Calculated properties

1-octanethiol adsorbed on amorphous HfO2 with 6.7 OH per nm² (2.39 nm² cell, gas at 10 Pa) was studied in transition-state theory on ωB97M-V//r2SCAN+rVV10 (remark: not checked against measurements; one patch of a glass that a learned potential made), where its log10 of the fractional coverage of physisorbed or chemisorbed intact molecules in equilibrium with the gas at 250 °C, not counting reactions equals -0.5.